Computed values

At the DFT-HSE06 level, monoclinic K2CeAg2Se4 (space group C2/m) shows a calculated band-gap energy of 1.10 eV. According to r²SCAN+U, Tl2MgCoF6 (space group Fm-3m) has an average volume per atom of 13.9 A^3/atom.